Simulation summary

Formula	Symmetry	System	Method	Result
B2 PdIn	-	-	HSEsol	density of states N(E) averaged over approximately EF ± 0.4 eV 0.267 states/eV per atom
HfTe2	P-3m1	under -2.4% of biaxial strain in the (0001) plane	r2SCAN+rVV10	density of states N(E) averaged over approximately EF ± 0.4 eV 0.254 states/eV per atom
trigonal tantalum disilicide (TaSi2)	#151	As dopant on a Si site (AsSi), 1 out of 18	OFR2	density of states N(E) averaged over approximately EF ± 0.4 eV 0.296 states/eV per atom
monoclinic Ta5NbTe8	#6	-	GGA-PBEsol	density of states N(E) averaged over approximately EF ± 0.4 eV 0.394 states/eV per atom; alloy formation enthalpy from the P63/m parent compounds Nb3Te4 and Ta3Te4 -1.027 meV atom⁻¹
tetragonal Ti2Ni2Al	#127	Cu dopant on a Ni site (CuNi), 1 out of 12	r²SCAN	density of states N(E) averaged over approximately EF ± 0.4 eV 0.619 states/eV per atom
rhombohedral LaNiO3	-	-	r2SCAN+rVV10	density of states N(E) averaged over approximately EF ± 0.4 eV 0.116 states/eV per atom; spin polarisation of the electronic states near the Fermi level 88.98 %; max. atomic spin moment ms 1.002 Bohr magnetons
rhombohedral zirconium monophosphide (ZrP)	#160	As dopant on a P site (AsP) (site 2 of 2), 1 out of 14	HSE	density of states N(E) averaged over approximately EF ± 0.4 eV 0.209 states/eV per atom
trigonal Sr3TaGa2O9	#164	-	HSE	density of states N(E) averaged over approximately EF ± 0.4 eV 0.355 states/eV per atom